{"compound": "amorphous InGaZnO4 generated with a cooling rate of 3 K/ps", "system": "Ga atom (bonded to 4 O; 3.33 Å from the defect) at interstitial H (charge -1; as a hydroxyl; nearest metals Ga at 2.4 Å, In at 2.5 Å, In at 2.8 Å, In at 3.2 Å and Zn at 3.3 Å)", "method": "r2SCAN meta-GGA", "remark": "not checked against measurements; a learned potential made the glass; it may ionize in a larger cell; metals trap two of the electrons, and in HSE06 such forms are almost never as stable as charge +1; includes a lasting rearrangement of the glass; without the cell's charged background, about 0.2 eV higher per unit of positive charge; with the core hole its sign may differ", "initial-state Ga 1s binding-energy shift (relative to its element's mean in the defect-free film) [eV]": -0.29, "initial-state Ga 1s binding-energy shift (relative to the same atom without the defect) [eV]": 0.11}
{"compound": "amorphous indium gallium oxide with an atomic In:Ga ratio of 2:1", "system": "Ga atom (bonded to 4 O; 2.64 Å from the defect) at an O vacancy holding two H (charge 0; as two H on metals; the missing O was bonded to 3 In and 1 Ga; nearest metals Ga at 1.9 Å, In at 2.2 Å, In at 2.3 Å, In at 2.5 Å and In at 3.4 Å)", "method": "r2SCAN meta-GGA", "remark": "not checked against measurements; a learned potential made the glass; with the core hole its sign may differ", "initial-state Ga 1s binding-energy shift (relative to its element's mean in the defect-free film) [eV]": 0.17, "initial-state Ga 1s binding-energy shift (relative to the same atom without the defect) [eV]": 0.10}
{"compound": "a-In–Ga–Zn–O with cation ratio In:Ga:Zn = 1:4:1", "system": "Ga atom (bonded to 5 O; 2.73 Å from the defect) at interstitial H (charge +1; as a hydroxyl; nearest metals Ga at 2.5 Å, Ga at 2.5 Å, Ga at 2.7 Å, Ga at 2.7 Å and Ga at 2.8 Å)", "method": "r2SCAN meta-GGA", "remark": "not checked against measurements; a learned potential made the glass; without the cell's charged background, about 0.2 eV higher per unit of positive charge; with the core hole its sign may differ", "initial-state Ga 1s binding-energy shift (relative to its element's mean in the defect-free film) [eV]": 0.15, "initial-state Ga 1s binding-energy shift (relative to the same atom without the defect) [eV]": 0.18}
{"compound": "amorphous gallium zinc oxide with an atomic Ga:Zn ratio of 1:1", "system": "Ga atom (neighbours O at 1.80, 1.83, 1.85 and 1.86 Å; nearest metal Zn at 2.89 Å), defect-free, quenched sample 1", "method": "r2SCAN meta-GGA", "remark": "not checked against measurements; a learned potential made the glass", "initial-state Ga 1s binding-energy shift (relative to its element's mean in the defect-free film) [eV]": -0.39}
{"compound": "a-In–Ga–Zn–O with cation ratio In:Ga:Zn = 1:1:2", "system": "Ga atom (bonded to 5 O; 3.82 Å from the defect) at interstitial H (charge -1; as H on metal; nearest metals Zn at 1.7 Å, Zn at 1.7 Å, Zn at 2.7 Å, In at 2.9 Å and Zn at 3.0 Å)", "method": "r2SCAN meta-GGA", "remark": "not checked against measurements; a learned potential made the glass; usually not the lowest form at this charge; without the cell's charged background, about 0.2 eV higher per unit of positive charge; with the core hole its sign may differ", "initial-state Ga 1s binding-energy shift (relative to its element's mean in the defect-free film) [eV]": 0.18, "initial-state Ga 1s binding-energy shift (relative to the same atom without the defect) [eV]": 0.03}
{"compound": "Ga2O3 with an amorphous structure", "system": "Ga atom (bonded to 4 O; 3.66 Å from the defect) at an O vacancy (charge 0; the missing O was bonded to 3 Ga; nearest metals Ga at 1.4 Å, Ga at 1.6 Å, Ga at 2.1 Å, Ga at 3.0 Å and Ga at 3.4 Å)", "method": "r2SCAN meta-GGA", "remark": "not checked against measurements; a learned potential made the glass; with the core hole its sign may differ", "initial-state Ga 1s binding-energy shift (relative to its element's mean in the defect-free film) [eV]": 0.24, "initial-state Ga 1s binding-energy shift (relative to the same atom without the defect) [eV]": -0.03}
{"compound": "a-In–Ga–Zn–O with cation ratio In:Ga:Zn = 5:1:6", "system": "Ga atom (bonded to 5 O; 3.08 Å from the defect) at interstitial H (charge -1; as H on metal; nearest metals Zn at 1.6 Å, In at 2.0 Å, Zn at 3.0 Å, Ga at 3.1 Å and Zn at 3.2 Å)", "method": "r2SCAN meta-GGA", "remark": "not checked against measurements; a learned potential made the glass; usually not the lowest form at this charge; without the cell's charged background, about 0.2 eV higher per unit of positive charge; with the core hole its sign may differ", "initial-state Ga 1s binding-energy shift (relative to its element's mean in the defect-free film) [eV]": -0.31, "initial-state Ga 1s binding-energy shift (relative to the same atom without the defect) [eV]": -0.11}
{"compound": "amorphous Ga-Zn oxide (Ga:Zn = 2:1)", "system": "Ga atom (bonded to 5 O; to 4 O without the defect; 3.88 Å from the defect) at an O vacancy holding two H (charge 0; as two H on metals; the missing O was bonded to 3 Ga; nearest metals Ga at 1.6 Å, Ga at 2.2 Å, Ga at 3.1 Å, Zn at 3.2 Å and Ga at 3.3 Å)", "method": "r2SCAN meta-GGA", "remark": "not checked against measurements; a learned potential made the glass; with the core hole its sign may differ", "initial-state Ga 1s binding-energy shift (relative to its element's mean in the defect-free film) [eV]": -0.08, "initial-state Ga 1s binding-energy shift (relative to the same atom without the defect) [eV]": -0.38}
{"compound": "a-In–Ga–Zn–O with cation ratio In:Ga:Zn = 1:3:2", "system": "Ga atom (neighbours O at 1.83, 1.93, 1.95 and 2.01 Å; H at 1.81 Å; nearest metal Zn at 2.89 Å; 1.81 Å from the defect) at an O vacancy holding two H (charge +2; as one H on metal and a hydroxyl; the missing O was bonded to 2 In and 1 Ga; nearest metals Ga at 1.9 Å, In at 2.1 Å, In at 2.2 Å, Ga at 3.2 Å and Ga at 3.2 Å)", "method": "r2SCAN meta-GGA", "remark": "not checked against measurements; a learned potential made the glass; without the cell's charged background, about 0.2 eV higher per unit of positive charge; with the core hole its sign may differ", "initial-state Ga 1s binding-energy shift (relative to its element's mean in the defect-free film) [eV]": 1.02, "initial-state Ga 1s binding-energy shift (relative to the same atom without the defect) [eV]": 0.81}
{"compound": "amorphous In-Ga-Zn oxide (In:Ga:Zn = 1:3:6)", "system": "Ga atom (bonded to 4 O; 2.81 Å from the defect) at an O vacancy (charge +2; the missing O was bonded to 1 In, 2 Ga and 1 Zn; nearest metals Zn at 2.3 Å, In at 2.6 Å, Ga at 2.8 Å, Ga at 2.9 Å and Ga at 3.1 Å)", "method": "r2SCAN meta-GGA", "remark": "not checked against measurements; a learned potential made the glass; without the cell's charged background, about 0.2 eV higher per unit of positive charge; with the core hole its sign may differ", "initial-state Ga 1s binding-energy shift (relative to its element's mean in the defect-free film) [eV]": 0.30, "initial-state Ga 1s binding-energy shift (relative to the same atom without the defect) [eV]": -0.12}
{"compound": "a-In–Ga–Zn–O with cation ratio In:Ga:Zn = 3:1:2", "system": "Ga atom (bonded to 4 O and 1 H; to 4 O without the defect; 1.88 Å from the defect) at interstitial H (charge -1; as H on metal; nearest metals In at 1.7 Å, Ga at 1.9 Å, Zn at 2.9 Å, Ga at 3.0 Å and Ga at 3.2 Å)", "method": "r2SCAN meta-GGA", "remark": "not checked against measurements; a learned potential made the glass; usually not the lowest form at this charge; without the cell's charged background, about 0.2 eV higher per unit of positive charge; with the core hole its sign may differ", "initial-state Ga 1s binding-energy shift (relative to its element's mean in the defect-free film) [eV]": 0.03, "initial-state Ga 1s binding-energy shift (relative to the same atom without the defect) [eV]": 0.00}
{"compound": "a-In–Ga–Zn–O with cation ratio In:Ga:Zn = 2:1:2", "system": "Ga atom (with a share of the trapped electrons; neighbours O at 1.88, 1.90 and 1.96 Å; nearest metal In at 2.73 Å; 1.24 Å from the defect) at an O vacancy (charge 0; the missing O was bonded to 1 In and 2 Ga; nearest metals Ga at 1.2 Å, In at 1.9 Å, Ga at 2.1 Å, Ga at 3.3 Å and Zn at 3.4 Å)", "method": "r2SCAN meta-GGA", "remark": "not checked against measurements; a learned potential made the glass; it may ionize in a larger cell; with the core hole its sign may differ", "initial-state Ga 1s binding-energy shift (relative to its element's mean in the defect-free film) [eV]": -0.24, "initial-state Ga 1s binding-energy shift (relative to the same atom without the defect) [eV]": 0.02}
{"compound": "amorphous Ga-Zn oxide (Ga:Zn = 5:1)", "system": "Ga atom (bonded to 5 O; 2.61 Å from the defect) at an O vacancy holding two H (charge 0; as two H on metals; the missing O was bonded to 2 Ga and 2 Zn; nearest metals Zn at 1.8 Å, Ga at 2.0 Å, Ga at 2.1 Å, Zn at 2.3 Å and Ga at 3.3 Å)", "method": "r2SCAN meta-GGA", "remark": "not checked against measurements; a learned potential made the glass; with the core hole its sign may differ", "initial-state Ga 1s binding-energy shift (relative to its element's mean in the defect-free film) [eV]": -0.45, "initial-state Ga 1s binding-energy shift (relative to the same atom without the defect) [eV]": -0.07}
{"compound": "amorphous In-Ga-Zn oxide (In:Ga:Zn = 5:1:3)", "system": "Ga atom (bonded to 4 O; 2.92 Å from the defect) at an O vacancy holding two H (charge +2; as one H on metal and a hydroxyl; the missing O was bonded to 3 In and 1 Ga; nearest metals Ga at 1.8 Å, In at 2.3 Å, In at 2.3 Å, In at 2.3 Å and In at 3.5 Å)", "method": "r2SCAN meta-GGA", "remark": "not checked against measurements; a learned potential made the glass; without the cell's charged background, about 0.2 eV higher per unit of positive charge; with the core hole its sign may differ", "initial-state Ga 1s binding-energy shift (relative to its element's mean in the defect-free film) [eV]": 0.03, "initial-state Ga 1s binding-energy shift (relative to the same atom without the defect) [eV]": 0.04}
{"compound": "a-In–Ga–Zn–O with cation ratio In:Ga:Zn = 1:2:1", "system": "Ga atom (bonded to 4 O; 3.85 Å from the defect) at an O vacancy holding two H (charge +2; as one H on metal and a hydroxyl; the missing O was bonded to 2 In, 1 Ga and 1 Zn; nearest metals Zn at 2.0 Å, Ga at 2.1 Å, In at 2.5 Å, In at 2.9 Å and Ga at 3.2 Å)", "method": "r2SCAN meta-GGA", "remark": "not checked against measurements; a learned potential made the glass; without the cell's charged background, about 0.2 eV higher per unit of positive charge; with the core hole its sign may differ", "initial-state Ga 1s binding-energy shift (relative to its element's mean in the defect-free film) [eV]": -0.13, "initial-state Ga 1s binding-energy shift (relative to the same atom without the defect) [eV]": -0.12}
{"compound": "amorphous In-Ga oxide (In:Ga = 1:1)", "system": "Ga atom (bonded to 4 O; 3.54 Å from the defect) at an O vacancy (charge +2; the missing O was bonded to 2 In and 1 Ga; nearest metals Ga at 2.5 Å, In at 2.5 Å, In at 2.6 Å, Ga at 2.7 Å and In at 3.4 Å)", "method": "r2SCAN meta-GGA", "remark": "not checked against measurements; a learned potential made the glass; without the cell's charged background, about 0.2 eV higher per unit of positive charge; with the core hole its sign may differ", "initial-state Ga 1s binding-energy shift (relative to its element's mean in the defect-free film) [eV]": 0.68, "initial-state Ga 1s binding-energy shift (relative to the same atom without the defect) [eV]": 0.13}